Simulation summary

| Formula | Symmetry | Case | Theory | Ionization energy [eV] |
|---|---|---|---|---|
| CsPdBr3 | C2/m | (010) surface, 5.4 Å film | r2SCAN meta-GGA | 6.50 |
| VSe$_2$ | R3m, no. 160 | atomically thin sheet, 1 layer | r2SCAN+rVV10 | 5.92 |